First-principles data

cubic BaTiO3 (space group Pm-3m) by PBEsol -> Poisson's ratio (Hill average) 0.234, longitudinal speed of sound in a polycrystal 7.362 km/s, transverse speed of sound in a polycrystal 4.341 km/s, elastic Debye temperature 616.5 K; vs measured: BaTiO3 (P4mm): longitudinal speed of sound = 5.5 km/s (sample density 5.6 g/cm3), transverse speed of sound = 2.9 km/s; BaTiO3 (tetragonal, P4mm): Poisson's ratio = 0.332 (polycrystal, 293 K)
rocksalt LaS by r2SCAN -> Poisson's ratio (Hill average) 0.285, longitudinal speed of sound in a polycrystal 5.036 km/s, transverse speed of sound in a polycrystal 2.761 km/s, elastic Debye temperature 311.3 K; vs measured: Debye temperature = 276 K (NaCl type, calorimetric, from specific heat at helium temperatures)
Fe3Ni (space group Cmmm) by PBEsol -> Poisson's ratio (Hill average) 0.351, longitudinal speed of sound in a polycrystal 5.576 km/s, transverse speed of sound in a polycrystal 2.671 km/s, elastic Debye temperature 403.7 K
NbMnIrAl (space group F-43m) by r2SCAN -> Poisson's ratio (Hill average) 0.273, longitudinal speed of sound in a polycrystal 6.188 km/s, transverse speed of sound in a polycrystal 3.457 km/s, elastic Debye temperature 474.3 K